[HSE06@PBE] alpha-LiAlO2 (R-3m), neutral oxygen monovacancy, -0.75% equibiaxial strain in (0001) ∥ cubic {111}, supercell size: 28 atoms: theoretical largest energy gap near the Fermi level = 5.415 eV, theoretical HOMO-LUMO energy gap ΔEHL = 5.415 eV
[r2SCAN+D3(BJ)-ATM] tetragonal MgTaNbO6 (P-42_1m), tungsten on the niobium site, 1 out of 4 (remark: doubtful: differences from other cells or methods may come from unequal k-meshes, smearings or other settings): largest local spin magnetic moment μ_spin = 0.233 μ_B
[optB88-vdW] monoclinic PtNiCu2(010) (C2/m), 7.9 Å thick layer: electronic density of states near the Fermi level (within about 0.2 eV) = 0.886 states/eV per atom, spin polarization ratio near the Fermi energy = -35.23 %, largest local spin magnetic moment μ_spin = 0.600 μ_B
[DFT (PBEsol)] MnP-type NiSi(100) (Pnma), 10.1 Å thick layer: work function φ = 4.9 eV; vs experiment: NiSi (Pnma): work function 4.84 eV (approximate value)
[MACE-MPA-0+D3(BJ) (machine-learned potential)] trigonal MoSSe (P-3m1), sheet, 3-layer: cleavage energy Ecl = 0.5 J/m2
[SevenNet-l3i5 (machine-learned potential)] Ti2Co2NiSi4 (P3m1): stiffness matrix element C44 = 47.08 GPa
[WC] CuTlSe2 (I-42d), (110) surface, 6.2 Å film: EA = 4.8 eV
[revTPSS] MnGeO3 ilmenite, gold on the manganese site, 1 out of 8: total magnetization of the cell = 4 μ_B, largest local spin magnetic moment μ_spin = 4.472 μ_B
[SCAN] rhombohedral TiNiSi4 (R-3m), neutral nickel monovacancy, supercell size: 24 atoms: electronic density of states near the Fermi level (within about 0.4 eV) = 0.363 states/eV per atom
[DFT (PBEsol)] trigonal Ca3Ag3P2As (P3): a-axis length = 6.989 Å, lattice parameter c = 4.178 Å
[SevenNet-0 (machine-learned potential)] beta-InGaO3: formation enthalpy = -1.8 eV/atom
[HSE06@PBE] GaAlSb2 (R3m), (11-20) surface, 8.8 Å film: theoretical Eg (direct) = 1.522 eV